DFT results

Crystal, Space group, Case, Theory, "Shortest C–Se bond length, q = +2 [Å]", off-center displacement of C (charge state +2) [Å], "Shortest C–Se bond length, q = +1 [Å]", off-center displacement of C (charge state +1) [Å], "Shortest C–Se bond length, q = -1 [Å]", off-center displacement of C (charge state -1) [Å]
zinc-blende ZnSe, F-43m, C on Zn's site, HSE, 2.05, 0.02, 1.94, 0.53, 1.95, 1.53